Calculated properties

| crystal | space group | theory | remark | calculated E_gap [eV] |
|---|---|---|---|---|
| SrBiO2Br | No. 63 | HSE06+D3 | - | 4.28 |
| Sm2TlTe | Cmcm | hybrid DFT (HSE06) | 4f levels left out | 0.00 |